Calculated properties

Ca2 Mg1 Si2 Sr1 in Pmn21, orthorhombic | vdW-DF-cx (remark: doubtful: it includes the strain energy of another functional's geometry) | heat of formation: -0.38 eV per atom